Relaxed structures from a DFT study of these cases:
- an N vacancy with added H near the interface of Al2O3 on Al0.25Ga0.75N(0001)
- an N vacancy near the interface of Al2O3 on Al0.25Ga0.75N(0001)

They can include metastable forms and reference structures, such as a clean host or a free molecule. Learned potentials proposed many of the starting structures, and made any amorphous part.

A periodic cell (Al71Ga56H5N74O79, charge +4), relaxed in r2SCAN:
285
Lattice="11.4785 0 0 -0.4415 11.47 0 -0.3357 -0.4538 23.5157" pbc="T T T"
N 3.499 0.892 0.031
N 2.537 3.995 0.131
N 10.937 4.787 0.104
N 7.838 5.494 0.118
N 0.797 10.091 0.063
N 0.361 1.679 0.202
N 8.719 2.396 0.181
N 4.707 6.286 0.223
N 6.919 8.581 0.198
N 6.534 0.147 0.342
N 1.729 7.077 0.272
N 10.033 7.844 0.329
N 3.944 9.329 0.253
N 9.11 10.92 0.338
N 5.612 3.163 0.461
Ga 2.182 2.172 0.734
Ga 10.488 3.001 0.746
Ga 7.418 3.729 0.748
Al 5.16 1.374 0.809
Ga 4.283 4.5 0.812
Ga 1.206 5.255 0.79
Ga 9.582 6.008 0.808
Ga 6.534 6.766 0.794
Al 3.473 7.581 0.842
Ga 0.35 8.351 0.842
Ga 2.555 10.615 0.755
Ga 10.953 11.333 0.803
Al 8.281 0.706 0.896
Ga 8.665 9.091 0.902
Al 5.661 9.818 0.865
N 5.163 1.366 2.745
N 2.15 2.163 2.717
N 10.512 2.965 2.708
N 1.229 5.299 2.75
N 3.391 7.555 2.734
N 2.545 10.663 2.73
N 8.239 0.676 2.776
N 7.405 3.728 2.757
N 4.304 4.492 2.779
N 9.611 6.012 2.771
N 6.518 6.796 2.759
N 0.388 8.3 2.788
N 8.721 9.086 2.824
N 5.656 9.881 2.755
N 10.944 11.366 2.751
Ga 0.355 1.686 3.344
Ga 5.63 3.183 3.329
Ga 2.518 3.974 3.341
Ga 3.864 9.357 3.339
Al 6.515 0.155 3.357
Al 3.42 0.915 3.358
Ga 8.754 2.45 3.369
Ga 10.946 4.741 3.377
Ga 7.841 5.521 3.37
Ga 4.744 6.3 3.362
Al 1.673 7.04 3.366
Ga 10.07 7.808 3.376
Ga 6.952 8.582 3.409
Ga 0.797 10.104 3.384
Ga 9.167 10.882 3.392
N 6.53 0.16 5.256
N 3.399 0.887 5.299
N 0.301 1.713 5.312
N 8.781 2.467 5.329
N 5.65 3.217 5.29
N 2.541 3.98 5.298
N 10.926 4.697 5.342
N 7.813 5.538 5.325
N 4.793 6.307 5.32
N 1.66 7.028 5.271
N 10.03 7.83 5.334
N 3.84 9.372 5.3
N 0.815 10.114 5.34
N 6.987 8.557 5.363
N 9.173 10.832 5.35
Ga 8.293 0.665 5.93
Ga 5.207 1.427 5.856
Ga 2.067 2.208 5.895
Ga 7.423 3.729 5.922
Ga 4.317 4.504 5.887
Ga 1.214 5.258 5.946
Ga 9.614 6.022 5.916
Al 6.53 6.806 5.906
Ga 3.419 7.569 5.908
Ga 0.34 8.315 5.926
Al 8.734 9.08 5.927
Ga 5.63 9.849 5.914
Al 2.538 10.59 5.888
Ga 11.385 -0.093 5.955
Al 10.504 2.954 5.951
N 5.185 1.449 7.844
N 4.273 4.487 7.83
N 6.537 6.801 7.796
N 8.752 9.092 7.829
N 2.56 10.586 7.83
N -0.056 -0.061 7.924
N 8.283 0.694 7.896
N 2.055 2.228 7.926
N 10.505 2.89 7.868
N 7.447 3.692 7.878
N 1.252 5.213 7.926
N 9.621 6.001 7.86
N 3.43 7.613 7.865
N 0.346 8.305 7.88
N 5.579 9.867 7.869
Ga 3.403 0.928 8.142
Ga 5.639 3.249 8.427
Ga 4.764 6.294 8.399
Ga 6.966 8.61 8.441
Ga 6.508 0.172 8.489
Al 0.326 1.671 8.546
Al 8.755 2.436 8.465
Al 2.579 3.977 8.475
Ga 10.907 4.71 8.504
Ga 7.846 5.522 8.464
Ga 1.674 7.042 8.493
Ga 10.052 7.784 8.497
Al 3.862 9.355 8.463
Ga 0.783 10.076 8.527
Ga 9.195 10.872 8.501
N 4.786 6.262 10.318
N 8.783 2.443 10.355
N 5.612 3.276 10.364
N 2.666 3.977 10.389
N 7.815 5.535 10.411
N 10.04 7.745 10.442
N 6.931 8.702 10.374
N 3.85 9.385 10.364
N 6.417 0.195 10.458
N 0.334 1.661 10.502
N 10.877 4.684 10.476
N 1.691 7.023 10.468
N 0.823 10.017 10.495
N 9.216 10.878 10.453
H 3.345 1.139 10.643
Ga 7.435 3.727 10.914
Ga 1.224 5.207 10.892
Al 4.397 4.564 10.993
Ga 6.512 6.862 10.967
Ga 3.505 7.524 10.967
Ga 8.739 9.097 11.015
Al 5.589 9.889 11.01
Ga 8.294 0.669 11.075
Ga 5.29 1.575 11.109
Ga 2.022 2.327 11.128
Al 10.461 2.925 11.057
Ga 0.293 8.198 11.148
Ga -0.068 -0.198 11.22
Ga 9.538 5.999 11.182
Al 2.476 10.236 11.237
H 8.228 0.619 12.608
O 7.325 3.33 12.727
O 4.763 4.774 12.738
O 1.191 4.996 12.714
O 6.594 7.356 12.721
O 5.312 9.922 12.735
O 4.713 2.02 12.825
O 3.866 7.486 12.768
O 9.076 8.946 12.824
O 10.404 2.978 12.868
O 2.595 10.785 12.873
O 1.858 2.43 13.003
O 9.01 6.105 12.998
O 0.251 7.869 13.037
O -0.232 10.718 12.999
Al 5.693 3.402 13.634
Al 8.152 7.638 13.569
Al 0.474 3.62 13.704
Al 5.323 8.308 13.712
Al 8.755 2.851 13.752
Al 4.001 6.04 13.801
Al 0.864 6.379 13.791
Al 4.157 10.76 13.858
Al 3.301 2.166 14.004
Al 10.569 9.163 13.982
Al 1.114 11.153 14.224
O 8.696 1.271 14.594
O -0.339 5.316 14.571
O 2.425 6.171 14.656
O 5.566 0.426 14.806
O 4.151 3.543 14.803
Al 9.361 5.709 14.785
O 6.969 8.577 14.751
O 3.119 0.635 14.938
O 5.111 6.788 14.91
O 4.232 9.319 14.869
O 9.048 3.955 15.042
O 9.651 7.602 14.973
O 0.43 0.797 15.09
O 6.712 2.921 15.064
O 0.747 9.632 15.125
O 9.473 10.189 15.123
Al 10.153 0.44 15.277
Al 7.066 1.098 15.441
O 0.874 3.349 15.416
O 7.554 5.88 15.46
Al 7.997 9.556 15.857
Al 6.523 7.24 16.007
Al 7.525 4.167 16.137
Al 4.548 0.747 16.346
Al -0.106 4.75 16.343
Al 2.362 6.369 16.425
O 7.281 11.035 16.423
Al 4.339 3.878 16.545
Al 0.518 1.94 16.559
Al 4.032 9.041 16.564
O 10.277 1.3 16.792
O 9.756 5.694 16.801
O 0.732 6.178 16.842
O 2.521 8.113 16.75
Al 0.99 9.116 16.789
Al 9.668 7.481 16.904
O 6.154 1.363 17.038
O 3.786 2.263 17.029
O 7.999 8.16 16.967
O 5.928 4.498 17.109
O 5.321 7.963 17.218
O 3.252 5.104 17.282
O 10.803 8.799 17.315
O 3.951 10.678 17.301
O -0.209 3.422 17.564
O 8.467 3.729 17.658
Al 7.157 0.307 17.945
O 1.513 1.316 17.985
Al 9.584 2.405 17.971
O 1.569 9.822 18.378
Al 9.077 5.27 18.548
Al 3.105 2.18 18.64
O 8.453 1.148 18.694
Al 5.895 4.629 18.892
O 9.718 7.105 18.861
Al 5.066 7.607 18.939
Al 10.262 9.226 18.988
Al 1.504 -0.092 19.135
O 5.888 10.73 19.103
O 2.098 3.577 19.205
Al 2.922 5.22 19.224
O 8.662 10.042 19.215
Al 4.072 10.587 19.219
O -0.647 10.938 19.216
O 4.815 3.24 19.336
O 4.652 5.935 19.274
O 3.74 8.744 19.274
Al 0.261 3.374 19.353
O 1.675 6.557 19.351
O 3.395 0.576 19.48
O 10.55 2.068 19.491
O 10.617 4.836 19.526
Al 1.941 8.365 19.527
Al 9.823 0.406 19.582
O 7.491 5.135 19.552
Al -0.19 6.582 19.706
Al 7.09 9.62 19.738
O 6.493 8.018 19.814
O 0.109 8.435 19.957
O 1.597 -0.323 21.039
Al 5.186 2.89 21.038
O 0.554 3.528 21.23
O 3.05 5.032 21.151
O 3.983 10.54 21.191
O 9.24 0.537 21.308
O 2.04 8.589 21.347
O 6.604 1.981 21.371
O 3.521 2.254 21.482
O 8.884 3.752 21.471
O 5.758 4.615 21.467
Al 7.555 5.029 21.465
O 10.803 6.287 21.467
O 7.213 9.67 21.514
Al 3.213 0.396 21.555
O 7.991 6.807 21.622
O 4.813 7.539 21.609
O 10 9.194 21.623
Al 0.468 9.522 21.625
Al 10.57 4.46 21.689
Al 8.288 2.031 21.798
Al 2.252 3.562 21.756
Al 6.609 7.983 21.751
Al 4.455 5.799 21.864
Al 3.664 8.922 21.894
Al 9.609 7.454 22.013
Al 8.728 10.392 22.032
H 0.028 1.206 22.695
H 6.205 -0.307 22.831
H 1.356 6.653 22.766

A periodic cell (Al71Ga56H5N74O79, charge +1, net moment 1 μB), relaxed in r2SCAN:
285
Lattice="11.4785 0 0 -0.4415 11.47 0 -0.3357 -0.4538 23.5157" pbc="T T T"
N 3.494 0.887 0.017
N 5.579 3.18 0.041
N 8.726 2.401 0.148
N 2.531 4.002 0.123
N 10.95 4.797 0.115
N 7.844 5.498 0.066
N 0.803 10.09 0.064
N 0.359 1.683 0.197
N 4.712 6.293 0.206
N 6.922 8.594 0.184
N 6.539 0.165 0.316
N 1.736 7.082 0.281
N 10.041 7.845 0.331
N 3.948 9.329 0.255
N 9.117 10.922 0.331
Al 5.178 1.46 0.722
Ga 2.184 2.181 0.719
Ga 10.478 3.008 0.744
Ga 7.353 3.722 0.679
Ga 4.323 4.466 0.763
Ga 1.221 5.255 0.803
Ga 9.571 6.001 0.808
Ga 6.541 6.765 0.777
Al 3.487 7.574 0.846
Ga 2.567 10.624 0.756
Ga 10.96 11.34 0.803
Al 8.288 0.722 0.874
Ga 0.356 8.353 0.851
Ga 8.667 9.093 0.898
Al 5.667 9.836 0.854
N 5.178 1.395 2.673
N 2.158 2.169 2.701
N 10.523 2.97 2.703
N 7.407 3.729 2.682
N 4.316 4.494 2.726
N 6.525 6.799 2.736
N 3.4 7.561 2.736
N 5.664 9.89 2.743
N 2.557 10.669 2.724
N 8.249 0.685 2.754
N 1.244 5.304 2.76
N 9.618 6.014 2.764
N 0.399 8.307 2.797
N 8.728 9.091 2.817
N 10.956 11.372 2.751
Al 6.514 0.18 3.322
Al 3.449 0.933 3.325
Ga 0.371 1.699 3.347
Ga 8.742 2.477 3.342
Ga 5.647 3.203 3.3
Ga 2.551 3.976 3.337
Ga 7.837 5.505 3.349
Ga 4.756 6.286 3.347
Ga 3.874 9.364 3.34
Ga 10.955 4.747 3.375
Al 1.686 7.044 3.374
Ga 10.073 7.808 3.376
Ga 6.956 8.579 3.399
Ga 0.814 10.115 3.392
Ga 9.17 10.892 3.383
N 6.545 0.169 5.224
N 3.424 0.898 5.255
N 0.328 1.72 5.317
N 8.798 2.476 5.307
N 5.661 3.231 5.262
N 2.551 3.972 5.301
N 10.939 4.705 5.341
N 7.823 5.55 5.307
N 4.801 6.316 5.312
N 1.674 7.033 5.279
N 10.045 7.84 5.333
N 3.849 9.387 5.301
N 0.839 10.127 5.348
N 9.187 10.837 5.342
N 6.997 8.562 5.356
Ga 5.216 1.439 5.836
Ga 8.305 0.68 5.908
Ga 2.11 2.189 5.93
Al 10.518 2.958 5.941
Ga 7.435 3.74 5.898
Ga 4.327 4.509 5.879
Ga 1.232 5.251 5.949
Ga 9.617 6.027 5.91
Al 6.539 6.806 5.901
Ga 3.438 7.582 5.912
Ga 0.355 8.325 5.929
Al 8.744 9.085 5.922
Ga 5.644 9.865 5.903
Al 2.564 10.632 5.908
Ga -0.079 -0.083 5.955
N 5.249 1.468 7.786
N 4.275 4.494 7.83
N 6.541 6.806 7.795
N 8.761 9.096 7.824
N 2.587 10.622 7.838
N -0.043 -0.053 7.922
N 8.314 0.704 7.874
N 10.52 2.901 7.857
N 7.468 3.71 7.856
N 1.268 5.213 7.937
N 9.634 6.015 7.857
N 3.442 7.63 7.875
N 0.362 8.318 7.886
N 5.592 9.876 7.861
N 2.092 2.203 7.952
Ga 3.507 0.944 8.387
Al 8.766 2.449 8.449
Ga 5.662 3.261 8.401
Ga 4.767 6.298 8.405
Ga 6.971 8.615 8.433
Ga 6.541 0.184 8.469
Al 0.339 1.681 8.547
Al 2.587 3.955 8.49
Ga 10.915 4.718 8.499
Ga 7.858 5.531 8.457
Ga 1.688 7.048 8.497
Ga 10.066 7.793 8.496
Al 3.869 9.382 8.47
Ga 0.815 10.098 8.526
Ga 9.208 10.878 8.494
N 8.764 2.465 10.337
N 5.616 3.298 10.342
N 4.764 6.268 10.33
N 6.481 0.191 10.44
N 2.647 3.933 10.415
N 7.815 5.541 10.41
N 10.05 7.753 10.447
N 6.929 8.695 10.37
N 3.84 9.432 10.381
N 9.214 10.874 10.444
N 0.249 1.682 10.499
N 10.871 4.697 10.474
N 1.695 7.024 10.478
N 0.825 10.031 10.5
Ga 5.198 1.54 10.946
Ga 7.417 3.728 10.909
Ga 1.224 5.2 10.891
H 2.814 0.881 11.016
Al 4.379 4.551 10.992
Ga 6.504 6.861 10.958
Ga 3.498 7.571 10.972
Ga 8.739 9.101 11.003
Al 5.601 9.907 10.996
Ga 8.301 0.685 11.066
Al 10.423 2.945 11.055
Ga 0.311 8.222 11.144
Ga -0.08 -0.187 11.204
Ga 1.938 2.285 11.184
Ga 9.537 6.007 11.178
Al 2.478 10.412 11.218
H 8.3 0.675 12.598
O 7.308 3.337 12.729
O 4.733 4.758 12.748
O 1.152 5.01 12.716
O 6.606 7.34 12.722
O 5.35 9.91 12.732
O 4.659 2.014 12.755
O 3.881 7.491 12.773
O 9.075 8.955 12.822
O 10.371 2.998 12.874
O 2.603 10.729 12.938
O 9.007 6.099 13.009
O 0.238 7.879 13.045
O -0.231 10.73 12.997
O 1.8 2.468 13.06
Al 5.668 3.361 13.612
Al 8.165 7.64 13.561
Al 0.444 3.633 13.721
Al 5.342 8.29 13.705
Al 8.726 2.848 13.76
Al 3.996 6.042 13.796
Al 0.841 6.384 13.794
Al 4.19 10.729 13.847
Al 3.285 2.16 13.983
Al 10.571 9.183 13.967
Al 1.124 11.155 14.232
O 8.683 1.271 14.618
O -0.36 5.322 14.584
O 2.416 6.169 14.646
O 5.533 0.44 14.798
O 4.155 3.495 14.829
Al 9.335 5.697 14.806
O 6.976 8.557 14.752
O 5.112 6.772 14.912
O 4.274 9.307 14.878
O 3.083 0.677 14.98
O 9.622 7.595 14.982
O 0.428 0.795 15.092
O 6.697 2.91 15.061
O 9.022 3.948 15.057
O 0.739 9.633 15.127
O 9.47 10.194 15.122
Al 10.155 0.448 15.279
Al 7.045 1.087 15.441
O 0.845 3.361 15.434
O 7.528 5.852 15.52
Al 7.999 9.546 15.854
Al 6.517 7.232 16.017
Al 7.491 4.138 16.181
Al 4.507 0.765 16.36
Al -0.114 4.748 16.356
Al 2.363 6.362 16.418
O 7.253 11.013 16.412
Al 0.538 1.936 16.579
Al 4.339 3.859 16.578
Al 4.039 9.036 16.569
O 2.524 8.109 16.726
O 10.289 1.297 16.793
O 9.752 5.69 16.811
O 0.731 6.183 16.835
Al 0.989 9.104 16.784
Al 9.657 7.474 16.915
O 6.146 1.351 17.034
O 7.992 8.163 16.976
O 3.798 2.267 17.127
O 5.92 4.418 17.213
O 5.317 7.945 17.223
O 3.256 5.11 17.276
O 10.801 8.789 17.304
O 3.952 10.672 17.294
O -0.216 3.421 17.573
O 8.477 3.713 17.669
Al 7.15 0.3 17.941
O 1.502 1.328 18.006
Al 9.594 2.396 17.971
O 1.567 9.808 18.364
Al 9.071 5.255 18.565
O 8.472 1.115 18.663
Al 3.259 2.237 18.816
O 9.722 7.115 18.86
Al 5.067 7.581 18.947
Al 5.883 4.545 19.042
Al 10.271 9.216 18.981
Al 1.516 -0.083 19.108
O 5.892 10.71 19.091
O 2.098 3.596 19.212
Al 2.918 5.223 19.247
O 8.672 10.025 19.2
Al 4.078 10.573 19.222
O -0.639 10.927 19.187
O 4.641 5.917 19.291
O 1.677 6.563 19.344
O 3.74 8.732 19.254
Al 0.27 3.364 19.352
O 3.394 0.528 19.471
O 10.544 2.066 19.494
O 4.783 3.189 19.52
O 10.634 4.847 19.507
Al 1.942 8.366 19.526
Al 9.837 0.393 19.568
O 7.516 5.13 19.57
Al -0.188 6.578 19.702
Al 7.101 9.609 19.726
O 6.495 8.012 19.804
O 0.115 8.431 19.953
O 1.58 -0.346 21.023
O 6.706 1.99 21.217
O 0.54 3.526 21.225
O 3.034 5.045 21.174
O 3.978 10.528 21.192
O 9.285 0.524 21.294
O 2.045 8.582 21.346
O 3.399 2.206 21.427
Al 5.22 2.851 21.412
O 5.783 4.676 21.421
O 8.924 3.769 21.47
Al 7.58 5.047 21.51
O 10.817 6.293 21.465
O 7.227 9.677 21.497
Al 3.179 0.378 21.55
O 8.015 6.842 21.603
O 4.817 7.556 21.592
O 10.014 9.196 21.619
Al 0.469 9.515 21.629
Al 10.583 4.468 21.713
Al 8.327 2.037 21.765
Al 2.233 3.558 21.755
Al 6.621 7.99 21.752
Al 4.461 5.811 21.855
Al 3.666 8.919 21.905
Al 9.623 7.46 22.019
Al 8.741 10.393 22.028
H 0.018 1.206 22.691
H 6.232 -0.307 22.805
H 1.365 6.65 22.775

A periodic cell (Al71Ga56H5N74O79), relaxed in r2SCAN:
285
Lattice="11.4785 0 0 -0.4415 11.47 0 -0.3357 -0.4538 23.5157" pbc="T T T"
N 3.481 0.895 0.013
N 5.567 3.187 0.036
N 8.711 2.407 0.147
N 2.519 4.009 0.119
N 10.939 4.805 0.107
N 7.833 5.504 0.064
N 0.791 10.101 0.057
N 0.345 1.692 0.192
N 4.701 6.301 0.199
N 6.91 8.604 0.185
N 6.525 0.173 0.315
N 1.726 7.093 0.274
N 10.032 7.854 0.32
N 3.939 9.34 0.255
N 9.103 10.931 0.326
Al 5.164 1.468 0.725
Ga 2.171 2.189 0.719
Ga 10.464 3.017 0.741
Ga 7.337 3.729 0.684
Ga 4.313 4.474 0.762
Ga 1.209 5.266 0.797
Ga 9.561 6.011 0.804
Ga 6.529 6.773 0.777
Al 3.477 7.585 0.843
Ga 0.344 8.364 0.847
Ga 2.555 10.633 0.757
Ga 10.946 11.348 0.801
Al 8.272 0.729 0.878
Ga 8.657 9.101 0.895
Al 5.655 9.847 0.862
N 5.159 1.402 2.67
N 2.141 2.18 2.695
N 10.501 2.981 2.695
N 7.383 3.736 2.684
N 4.306 4.5 2.722
N 6.512 6.808 2.733
N 3.387 7.572 2.732
N 2.541 10.68 2.72
N 10.938 11.379 2.745
N 8.227 0.692 2.758
N 1.227 5.318 2.75
N 9.599 6.025 2.759
N 0.383 8.32 2.79
N 8.714 9.099 2.813
N 5.648 9.903 2.75
Al 6.489 0.195 3.343
Al 3.431 0.943 3.332
Ga 0.35 1.708 3.341
Ga 8.722 2.486 3.347
Ga 5.625 3.2 3.319
Ga 2.537 3.99 3.331
Ga 4.741 6.294 3.349
Ga 10.938 4.758 3.37
Ga 7.82 5.511 3.354
Al 1.671 7.058 3.37
Ga 10.06 7.817 3.379
Ga 6.941 8.589 3.402
Ga 3.856 9.377 3.352
Ga 0.801 10.127 3.397
Ga 9.153 10.9 3.386
N 6.506 0.191 5.247
N 3.392 0.911 5.25
N 0.295 1.732 5.297
N 8.771 2.488 5.305
N 5.633 3.215 5.282
N 2.536 3.997 5.282
N 10.918 4.717 5.33
N 7.802 5.55 5.31
N 4.787 6.325 5.307
N 1.655 7.052 5.269
N 10.031 7.849 5.332
N 3.827 9.404 5.31
N 0.827 10.14 5.347
N 9.165 10.846 5.339
N 6.982 8.57 5.354
Ga 8.28 0.69 5.915
Ga 5.153 1.435 5.918
Ga 2.082 2.211 5.918
Al 10.492 2.97 5.934
Ga 7.402 3.739 5.916
Ga 4.313 4.514 5.882
Ga 1.211 5.27 5.936
Ga 9.598 6.035 5.915
Al 6.524 6.814 5.905
Ga 3.42 7.591 5.912
Ga 0.343 8.342 5.94
Al 8.728 9.094 5.925
Ga 5.627 9.875 5.915
Al 2.547 10.659 5.943
Ga 11.384 -0.073 5.951
N 10.482 2.921 7.843
N 4.272 4.497 7.825
N 6.533 6.811 7.793
N 8.752 9.102 7.821
N -0.053 -0.045 7.91
N 8.291 0.713 7.87
N 5.13 1.44 7.883
N 2.017 2.278 7.874
N 7.425 3.7 7.874
N 1.24 5.25 7.911
N 9.612 6.021 7.859
N 3.429 7.63 7.866
N 0.351 8.337 7.894
N 5.586 9.877 7.864
N 2.575 10.65 7.862
Ga 4.759 6.3 8.404
Ga 6.964 8.619 8.44
Ga 6.511 0.194 8.49
Al 0.31 1.703 8.514
Al 8.744 2.454 8.454
Ga 5.617 3.224 8.45
Al 2.561 4.001 8.451
Ga 10.903 4.73 8.497
Ga 7.836 5.525 8.463
Ga 1.675 7.064 8.507
Ga 10.059 7.801 8.502
Al 3.857 9.385 8.47
Ga 0.822 10.116 8.548
Ga 9.201 10.887 8.487
Ga 3.328 1.002 8.596
N 8.789 2.468 10.339
N 4.787 6.241 10.323
N 6.564 0.171 10.438
N 5.598 3.209 10.397
N 2.653 4.002 10.359
N 7.815 5.523 10.414
N 6.952 8.681 10.376
N 3.883 9.35 10.363
N 9.262 10.865 10.431
N 0.293 1.683 10.461
N 10.876 4.7 10.471
N 1.694 7.02 10.485
N 10.074 7.758 10.451
N 0.909 10.057 10.524
Ga 2.161 2.156 10.872
Ga 7.414 3.703 10.917
Ga 1.233 5.186 10.896
Ga 8.352 0.67 11.048
Al 10.47 2.933 11.031
Al 4.383 4.529 10.983
Ga 6.51 6.851 10.959
Ga 3.51 7.533 10.968
Ga 8.759 9.103 10.995
Al 5.616 9.896 10.995
Ga 5.268 1.442 11.139
Ga -0.028 -0.175 11.185
Ga 9.542 6.008 11.174
Ga 0.345 8.249 11.154
Al 2.614 10.421 11.241
H 4.267 0.175 11.411
H 8.368 0.688 12.584
O 4.751 4.776 12.736
O 1.155 4.966 12.73
O 6.589 7.324 12.726
O 5.327 9.876 12.734
O 7.354 3.372 12.756
O 3.857 7.453 12.781
O 9.055 8.959 12.819
O 4.769 2.072 12.879
O 1.915 2.381 12.909
O 10.426 2.96 12.86
O 9.001 6.112 13.003
O 0.23 7.872 13.047
O -0.263 10.724 12.989
O 2.527 10.658 13.005
Al 5.707 3.435 13.638
Al 0.573 3.472 13.611
Al 8.144 7.646 13.556
Al 8.786 2.859 13.744
Al 5.311 8.262 13.7
Al 3.971 6.006 13.817
Al 0.828 6.362 13.783
Al 4.165 10.706 13.843
Al 3.327 2.192 13.972
Al 10.554 9.188 13.953
Al 1.116 11.147 14.2
O 8.676 1.292 14.618
O -0.381 5.42 14.632
O 2.389 6.169 14.667
O 5.539 0.391 14.808
O 4.123 3.597 14.835
Al 9.326 5.717 14.797
O 6.949 8.553 14.754
O 5.094 6.752 14.921
O 4.245 9.283 14.878
O 3.092 0.72 14.986
O 0.421 0.816 15.041
O 9.569 7.622 14.989
O 6.668 2.929 15.099
O 9.033 3.958 15.054
O 0.712 9.653 15.139
O 9.455 10.2 15.112
Al 10.149 0.449 15.253
Al 7.032 1.095 15.431
O 0.853 3.356 15.363
O 7.516 5.852 15.515
Al 7.986 9.543 15.84
Al 6.496 7.229 16.015
Al 7.499 4.146 16.186
Al 4.497 0.764 16.347
Al -0.127 4.751 16.317
Al 2.335 6.353 16.436
O 7.257 11.017 16.405
Al 0.545 1.937 16.538
Al 4.348 3.888 16.583
Al 4.013 9.028 16.568
O 2.492 8.105 16.739
O 10.301 1.282 16.774
O 9.726 5.706 16.828
Al 0.971 9.12 16.785
O 0.734 6.12 16.933
Al 9.625 7.485 16.916
O 6.136 1.344 17.032
O 7.963 8.175 16.988
O 3.812 2.288 17.119
O 5.928 4.442 17.233
O 5.294 7.941 17.224
O 3.269 5.132 17.301
O 10.789 8.784 17.308
O 3.936 10.669 17.291
O -0.211 3.412 17.53
O 8.482 3.707 17.668
Al 7.151 0.297 17.929
Al 9.603 2.389 17.944
O 1.504 1.325 17.973
O 1.559 9.817 18.366
O 8.475 1.116 18.648
Al 9.069 5.256 18.559
Al 3.264 2.247 18.801
O 9.711 7.132 18.877
Al 5.057 7.588 18.948
Al 10.259 9.21 18.986
Al 1.508 -0.071 19.095
Al 5.881 4.556 19.055
O 5.886 10.716 19.085
O 2.096 3.597 19.201
Al 2.915 5.229 19.244
O 8.665 10.031 19.207
Al 4.07 10.583 19.211
O -0.645 10.928 19.183
Al 0.27 3.372 19.322
O 4.64 5.927 19.318
O 3.733 8.742 19.258
O 1.685 6.574 19.374
O 3.387 0.541 19.464
O 10.552 2.068 19.471
O 4.779 3.197 19.524
O 10.636 4.848 19.487
Al 1.938 8.376 19.529
Al 9.834 0.399 19.56
O 7.519 5.133 19.575
Al -0.186 6.58 19.685
Al 7.092 9.614 19.721
O 6.486 8.018 19.806
O 0.113 8.437 19.954
O 1.57 -0.331 21.016
O 6.697 1.995 21.215
O 0.534 3.529 21.211
O 3.029 5.041 21.174
O 3.972 10.542 21.188
O 9.28 0.535 21.287
O 2.039 8.602 21.348
O 3.392 2.211 21.428
Al 5.211 2.857 21.414
O 5.78 4.681 21.419
Al 3.169 0.387 21.547
O 8.919 3.771 21.467
Al 7.577 5.053 21.511
O 10.806 6.292 21.452
O 7.215 9.687 21.494
O 8.004 6.85 21.604
O 4.808 7.568 21.595
O 10.004 9.205 21.612
Al 0.461 9.528 21.623
Al 10.579 4.469 21.704
Al 8.316 2.043 21.765
Al 2.223 3.56 21.753
Al 4.454 5.819 21.844
Al 6.61 8.001 21.754
Al 3.66 8.934 21.905
Al 9.617 7.465 22.007
Al 8.73 10.403 22.022
H 0.005 1.214 22.686
H 6.218 -0.3 22.805
H 1.357 6.663 22.768
